Calculated properties

r2SCAN+D3(BJ) predicts that GaIn7Se4Te4 (Pm) has a directionally averaged hole effective mass (harmonic mean) of 0.182 mₑ.
GGA-PBEsol predicts that delta′-NTi2 (under biaxial strain of -1.6% in the (001) plane) has a D(E) averaged from about 0.2 eV below to about 0.2 eV above E_F of 0.386 states/eV per atom, a strain energy E_s of 10.30 meV/atom and an average in-plane stress (σ_xx + σ_yy)/2 (tensile > 0) of -8.632 GPa.
GGA-PBE predicts that Co5Ni2Pt3 (P4/mmm) has a net magnetic moment μ of 1.12 μB/atom.
LDA (VWN) predicts that Cu2LaMn (P4/mmm) (remark: not the ground state) has a net magnetic moment μ of 0.95 μB/atom.
PBE+U predicts that Ca2MnNbO6 (P2_1/c) has a volume per atom of 12.1 Å³ per atom.
GGA-PBE predicts that CoCu2S4Sn (C2) (lattice parameters set to Cu2CoSnSe4 values) has a largest on-site spin moment of 2.221 Bohr magnetons.
WC gives ordered Ga0.5Sc0.5N (R3m) a calculated band gap of 2.13 eV.
rev-vdW-DF2 gives PbS2Zn (R-3m) (under biaxial strain of -4.5% in the (0001) plane) a length of lattice vector a of 3.749 angstrom, a c lattice constant of 47.99 angstrom, a theoretical density of 5.744 g cm⁻³, a mean nearest-neighbor separation of 2.464 angstrom, a minimum distance from Pb to its nearest neighbors of 2.655 angstrom and a distance from lead to the furthest atom in its first coordination sphere of 2.655 angstrom.
LAK predicts that CoNiPdPt (Pmmm) (remark: doubtful: it includes the strain energy of another functional's geometry) has an E_form of -0.04 eV atom⁻¹.
GGA-PBEsol predicts that Bi4CdGa4Pd (C222) (P = 4.5 GPa) has a D(E) averaged from about 0.2 eV below to about 0.2 eV above E_F of 0.442 states/eV per atom.
DFT-LDA predicts that AgCrSe2 (R3m) (in the ferromagnetic phase) (remark: doubtful: it includes the strain energy of another functional's geometry) has an E_form of -0.21 eV atom⁻¹.
GGA-PBE predicts that L10 NiCu (P4/mmm) has a ⟨v_F⟩ of 2.812 10⁵ m/s.